Simulation summary

mBEEF predicts that Hf$_2$VW$_3$ (space group No. 123) has a density of states within about 0.2 eV of the Fermi level of 1.316 states/eV per atom.
DFT-LDA predicts that MnNiZn$_4$Cd$_2$ (space group No. 123) has a density of states within about 0.2 eV of the Fermi level of 0.407 states/eV per atom, a spin polarisation near the Fermi level of -12.68 % and a largest spin moment on one atom of 2.950 μB.
TASK predicts that Ti$_5$WMn$_4$ (space group No. 123) (at 4 GPa) has a density of states within about 0.2 eV of the Fermi level of 1.030 states/eV per atom.
WC predicts that Pt$_2$In (space group No. 194) (+2% biaxial strain in the (0001) plane, other dimensions held) has a density of states within about 0.2 eV of the Fermi level of 0.374 states/eV per atom, an energy relative to the unstrained cell of 19.79 meV/atom and a mean in-plane stress, positive in tension of 8.760 GPa.
DFT (PBEsol) gives ZnZr$_4$In$_5$ (space group No. 123) a density of states within about 0.2 eV of the Fermi level of 0.586 states/eV per atom.
r2SCAN+rVV10 gives Fe$_5$Si (space group No. 164) (+1% biaxial strain in the (0001) plane) a density of states within about 0.2 eV of the Fermi level of 0.631 states/eV per atom, a spin polarisation near the Fermi level of -45.34 % and a largest spin moment on one atom of 2.682 μB.
DFT (PBEsol) predicts that Au$_3$In$_2$ (space group No. 166) has a density of states within about 0.2 eV of the Fermi level of 0.342 states/eV per atom and an energy relative to the P-3m1 structure of 100.9 meV/atom.
r2SCAN+D3(BJ)-ATM predicts that Sc$_2$InS (space group No. 166) has a density of states within about 0.2 eV of the Fermi level of 0.482 states/eV per atom and a mean Fermi velocity of 4.096 10⁵ m/s.
hybrid DFT (HSE06) gives LaIrSn2 (space group Cmcm) a density of states within about 0.2 eV of the Fermi level of 0.360 states/eV per atom.
rSCAN gives RuMo3 (space group P21/m) a density of states within about 0.2 eV of the Fermi level of 0.848 states/eV per atom.
MGGAC predicts that Ag$_2$Cu$_3$In$_5$ (space group No. 156) (remark: doubtful) has a density of states within about 0.2 eV of the Fermi level of 0.329 states/eV per atom.
DFT-LDA gives Al (aluminum) (space group No. 225) (+2.25% shear strain between [001] and [110]) a density of states within about 0.2 eV of the Fermi level of 0.371 states/eV per atom, a mean Fermi velocity of 15.01 10⁵ m/s, an energy relative to the unstrained cell of 1.125 meV/atom and a shear stress of 1.144 GPa.
hybrid DFT (HSE06) gives W$_2$MoPt (space group No. 166) a density of states within about 0.2 eV of the Fermi level of 0.646 states/eV per atom and a mean Fermi velocity of 5.079 10⁵ m/s.
DFT (PBEsol) gives Pd$_4$Cu$_3$Sn$_2$ (space group No. 12) (-1% biaxial strain in the (100) plane) a density of states within about 0.2 eV of the Fermi level of 0.282 states/eV per atom, an energy relative to the unstrained cell of 2.305 meV/atom and a mean in-plane stress, positive in tension of -2.553 GPa.
DFT (r2SCAN) gives MoRu$_2$ (space group No. 12) (+3% uniaxial strain along [100]) a density of states within about 0.2 eV of the Fermi level of 0.800 states/eV per atom, an energy relative to the unstrained cell of 15.12 meV/atom and a uniaxial stress, positive in tension of 11.11 GPa.
SCAN predicts that HfCoNiSi3 (space group R3m) (+0.5% biaxial strain in the (0001) plane) has a density of states within about 0.2 eV of the Fermi level of 0.328 states/eV per atom.
DFT (PBEsol) predicts that Hf$_3$Zr$_2$Co$_2$ (space group No. 12) has a density of states within about 0.2 eV of the Fermi level of 1.118 states/eV per atom.
r2SCAN+rVV10 predicts that Ba$_2$MnSO$_6$ (space group No. 123) (remark: not the ground state) has a density of states within about 0.2 eV of the Fermi level of 0.108 states/eV per atom, a spin polarisation near the Fermi level of 29.98 % and a largest spin moment on one atom of 3.465 μB.
r2SCAN+rVV10 predicts that SnReS4 (space group P2/m) (on the lattice of SnReSe4) has a density of states within about 0.2 eV of the Fermi level of 0.368 states/eV per atom, a spin polarisation near the Fermi level of 31.32 % and a largest spin moment on one atom of 2.233 μB.
DFT (r2SCAN) predicts that RhGa2 (space group Fm-3m) (on the lattice of RhSn2) has a density of states within about 0.2 eV of the Fermi level of 0.632 states/eV per atom, a mean Fermi velocity of 6.781 10⁵ m/s, a shear modulus (Hill average) of 17.04 GPa, a Young's modulus (Hill average) of 39.43 GPa, an elastic constant C11 of 37.14 GPa and an elastic constant C12 of 10.16 GPa.
DFT (r2SCAN) gives Rh2Pd3 (space group R-3m) a density of states within about 0.2 eV of the Fermi level of 1.677 states/eV per atom.
r2SCAN-L gives FeB-type manganese monoboride a density of states within about 0.2 eV of the Fermi level of 0.367 states/eV per atom, a spin polarisation near the Fermi level of 24.46 % and a largest spin moment on one atom of 2.119 μB.
DFT (r2SCAN) gives NbW$_3$Mo (space group No. 42) (+2% uniaxial strain along [010]) a density of states within about 0.2 eV of the Fermi level of 0.421 states/eV per atom and a uniaxial stress, positive in tension of 5.867 GPa.
optB88-vdW gives Nb$_8$Re (space group No. 139) (at 16 GPa) a density of states within about 0.2 eV of the Fermi level of 1.005 states/eV per atom.